We ran r²SCAN+rVV10 on SrRhBi2 [Immm] and found that its N_4d(E<sub>F</sub>) of Sr in states/(eV·Sr atom) is 0.25, its N_4d(E<sub>F</sub>) of Rh in states/(eV·Rh atom) is 0.63, its N_6s(E<sub>F</sub>) of Bi in states/(eV·Bi atom) is 0.047 and its N_6p(E<sub>F</sub>) of Bi in states/(eV·Bi atom) is 0.41.
When Ca2Zr2BiSb [P4mm] is calculated with r²SCAN+rVV10, the N_3d(E<sub>F</sub>) of Ca in states/(eV·Ca atom) is 0.063, the N_4d(E<sub>F</sub>) of Zr in states/(eV·Zr atom) is 0.65, the N_6s(E<sub>F</sub>) of Bi in states/(eV·Bi atom) is 0.002, the N_6p(E<sub>F</sub>) of Bi in states/(eV·Bi atom) is 0.025, the N_5s(E<sub>F</sub>) of Sb in states/(eV·Sb atom) is 0.002 and the N_5p(E<sub>F</sub>) of Sb in states/(eV·Sb atom) is 0.027.
We ran DFT (r2SCAN) on CsAgRu<sub>2</sub>O<sub>8</sub> [R-3, no. 148] and found that its N_4d(E<sub>F</sub>) of Ag in states/(eV·Ag atom) is 0.14, its N_4d(E<sub>F</sub>) of Ru in states/(eV·Ru atom) is 1.00 and its N_2p(E<sub>F</sub>) of O in states/(eV·O atom) is 0.40.
We ran DFT (r2SCAN) on GaAl [I4<sub>1</sub>/amd, no. 141] and found that its N_4s(E<sub>F</sub>) of Ga in states/(eV·Ga atom) is 0.12, its N_4p(E<sub>F</sub>) of Ga in states/(eV·Ga atom) is 0.24 and its N_3p(E<sub>F</sub>) of Al in states/(eV·Al atom) is 0.21.